DFT results

Q: What does r2SCAN with a full core hole give for an O atom (neighbours Zn at 1.83 Å (which has 3 O), Zn at 1.94 Å (4 O), In at 2.03 Å (5 O)) in InGaZnO4 (amorphous, low density, 4.75 g/cm³) (defect-free, quenched sample 2, 1 eV broadening, energy scale calibrated to ZnO's measured peak) (remark: not checked against measurements; a learned potential made the glass)?
A: The maximum cross-section σ_max of the 1st of 2 O K-edge absorption peaks is 0.77 Mb and the O K-edge XAS intensity at the top of peak 2 of 2 (as a cross section) is 0.84 Mb.

Task: estimate the PBEsol ΔSCF on r2SCAN+rVV10 geometries result for a surface Ta atom (bonded to H and 5 N, and to Si of the adsorbate; 0.6 Å below the adsorbate-free surface's top heavy atom; one of 2 alike) beside reacted Si2H6 (split into 2 × SiH3 (on Ta)) on bare cubic TaN(100), distorted (coverage 0.65 per nm²) (remark: its lab check passed, but had no case like this; the thin slab distorts; the surface is metastable, as it has a lower form; the slab is probably too thin, so it may be 0.4 eV off; its calibration, in a metal, may not carry over; other products may be lower).
Answer: Ta 4f7/2 binding energy (referenced to the Fermi level, calibrated to one measured line) 23.62 eV